First-principles data

r²SCAN+rVV10 run on P (Cmce, no. 64), black phosphorus structure, a < c < b, uniaxial tension along [100], other stresses relaxed finished: interatomic distance for the most elongated P–P neighbor pair under 12.5% tensile strain = 2.329 Å, interatomic distance for the most elongated P–P neighbor pair under 15% tensile strain = 2.351 Å, interatomic distance for the most elongated P–P neighbor pair under 17.5% tensile strain = 2.374 Å, interatomic distance for the most elongated P–P neighbor pair under 20% tensile strain = 2.398 Å